Simulation summary

## ScLa2Y (space group P4/mmm)
PET-OMAD-S (machine-learned potential) results
remark: doubtful: it relaxed to a cell whose proportions differ from the given one's by over 8%; without LO-TO splitting
maximum zone-center phonon frequency (no LO-TO splitting): 128 cm⁻¹

## Ga2In3P4Sb (space group Cm, no. 8), [100], [010] shear strain component = +1.5%
MACE-MPA-0 (machine-learned potential) results
remark: without LO-TO splitting
maximum zone-center phonon frequency (no LO-TO splitting): 335 cm⁻¹

## Sn2O3 (space group C2/m), +2% biaxial strain in the (001) plane
rVV10 results
remark: without LO-TO splitting
maximum zone-center phonon frequency (no LO-TO splitting): 607 cm⁻¹

## rock salt hafnium carbide
DFT (PBEsol) results
remark: without LO-TO splitting
maximum zone-center phonon frequency (no LO-TO splitting): 451 cm⁻¹

## GePRu2Sc (space group I4mm, no. 107)
DFT (PBEsol) results
remark: without LO-TO splitting
maximum zone-center phonon frequency (no LO-TO splitting): 440 cm⁻¹

## BGaP2 (space group P3m1, no. 156), (0001) in-plane biaxial strain of -3%
PET-OMAD-S+D3(BJ) (machine-learned potential) results
remark: without LO-TO splitting
maximum zone-center phonon frequency (no LO-TO splitting): 742 cm⁻¹

## Ga4InSb5 (space group R3m, no. 160), (0001) in-plane biaxial strain of +1.2%
DFT (PBEsol) results
remark: without LO-TO splitting
maximum zone-center phonon frequency (no LO-TO splitting): 211 cm⁻¹

## AgNi2Ta (space group P4/mmm, no. 123), fixed VNi2Ag cell
r2SCAN meta-GGA results
remark: without LO-TO splitting
maximum zone-center phonon frequency (no LO-TO splitting): 276 cm⁻¹